crystal	space group	system	theory	remark	result	lab value
orthorhombic H2HgSnO4	Pmc21, No. 26	-	SCAN	-	theoretical band gap 0.54 eV	-
cubic lead zirconate	Pm-3m, No. 221	-	HSE03	-	theoretical smallest direct gap 3.295 eV	-
zinc-blende MnSe	F-43m	-	DFT (LDA)	not the ground state	formation energy 0.11 eV/atom	MnSe (Fm-3m): formation enthalpy -178 kJ/mol
Sr3MgNb2O9	P-3m1	+1% uniaxial strain along [11-20], other dimensions held	WC	-	hole mass (harmonic mean over directions) 1.250 m_e	-
monoclinic antimony pentoxide	P21/c, No. 14	+0.8% biaxial strain in the (100) plane	DFT-PBEsol	-	energy relative to the unstrained cell 1.320 meV/atom; mean in-plane stress, positive in tension 2.251 GPa	-
MgLa6Al	P4/mmm	+1% uniaxial strain along [001]	PW91	-	theoretical band gap 0.00 eV	-
TaMo3SeTe7	-	sheet	DFT-PBEsol	doubtful	work function 4.54 eV	-
hexagonal rhodium boride (Rh5B4)	P63/mmc, No. 194	-	DFT-PBE	-	theoretical band gap 0.00 eV	-
monoclinic platinum palladium nickel silicide (Pt2PdNiSi4)	Pm, No. 6	-1.5% biaxial strain in the (010) plane	AM05	-	density of states within about 0.2 eV of the Fermi level 0.248 states/eV per atom	-
monoclinic ordered In2Te2.5S0.5	Cm, No. 8	-	mBJ	-	theoretical smallest direct gap 1.244 eV	-
B2 cobalt aluminide	-	-	WC	-	volume 11.4 Å³/atom	-
orthorhombic lead titanium sulfide (PbTiS3)	Amm2, No. 38	-	DFT-PBE	-	hole mass (harmonic mean over directions) 0.730 m_e	-
AuAlTe2	R-3m	-	DFT-PBE	-	lowest optical phonon at the zone centre (negative if imaginary) 50.51 cm⁻¹	-
monoclinic intermetallic CoNiCu	C2, No. 5	-4.5% biaxial strain in the (010) plane	EAM (force field)	-	volume 10.8 Å³/atom	-
rhombohedral scandium zinc indium oxide (ScZnInO4)	R3m, No. 160	-	DFT-PBEsol	-	lowest optical phonon at the zone centre (negative if imaginary) 79.98 cm⁻¹	-
Ga3AsP2	Imm2	-	DFT-PBEsol	-	density 4.575 g/cm³; mean distance to the nearest neighbour 2.369 Å; lattice constant a 3.897 Å; lattice constant b 11.69 Å; lattice constant c 5.512 Å; mean distance from the P site to its 4 nearest neighbours 2.362 Å	-